{"compound": "OsKOCl4", "system": "atomically thin sheet", "method": "rVV10", "DOS near E_F (about ±0.4 eV) [states/eV per atom]": 0.580, "electron spin polarization in an energy window around E_F [%]": -24.42, "maximum local spin moment [Bohr magnetons]": 0.446}
{"compound": "Rb3AuSn4", "space_group": "Pmmn", "method": "MACE-MPA-0+D3(BJ) (machine-learned potential)", "atomic volume [Å³/atom]": 37.6}
{"compound": "Ni7IrGeSi7", "space_group": "Pm, #6", "system": "Au incorporated on the Ni sublattice (AuNi) (site 7 of 7), substitution level 1/14", "method": "HSE", "DOS near E_F (about ±0.4 eV) [states/eV per atom]": 0.200}
{"compound": "InAuPdLa(11-20)", "space_group": "R3m, #160", "system": "slab thickness = 7.1 Å", "method": "HSE", "DOS near E_F (about ±0.2 eV) [states/eV per atom]": 0.401}